DFT results

ordered Cd₀.₅Zn₀.₅O (P4/mmm, No. 123) by PBEsol -> atomic volume 12 Å3/atom
ordered MoTe₁.₅S₀.₅ (Cm, No. 8) by rVV10 -> theoretical max. energy gap near E_F 0.556 eV, theoretical E_LUMO − E_HOMO 0.556 eV
VIr₃ (I4/mmm, No. 139), silver incorporated on the iridium sublattice (site 2 of 2), 1-in-24 replacement by PET-MAD-S 1.6 (machine-learned potential) -> substitution energy E_sub 1.6 eV
GaAl₂As₂Sb (P3m1, No. 156), (112̄0) slab, 8.3 Å slab by LDA -> CBM depth below vacuum 4.4 eV
K₂NO₈I (I4̄m2, No. 119) by PBE (remark: doubtful) -> formation energy per atom -0.3 eV per atom
Ba₂ZrSnO₆ (Fm3̄m, No. 225) by optB88-vdW (remark: doubtful) -> atomic volume 15 Å3/atom
GaAlO₃ (R3c, No. 161) by PBEsol+D3(BJ) -> formation energy per atom -2.6 eV per atom
In₆PAs₅ (P3m1, No. 156), neutral vacant indium site (site 1 of 6), 36-atom host supercell by LDA -> net spin magnetic moment per cell 0.923 Bohr magnetons, maximum site-projected spin moment 0.227 Bohr magnetons
Be3ZnSTeSe2 (Cm) by MACE-MPA-0 (machine-learned potential) -> atomic volume 20 Å3/atom
ε-FeSi (P2₁3, No. 198), (001) slab, 15.6 Å slab by r2SCAN+rVV10 (remark: doubtful) -> workfunction 4.6 eV
AlIn₅N₂As₃Sb (P1, No. 1) by r2SCAN -> N(E) within ~0.4 eV of E_F 0.078 states/eV per atom
Ti₃MoSi₈ (Imm2, No. 44) by r2SCAN -> N(E) within ~0.4 eV of E_F 0.385 states/eV per atom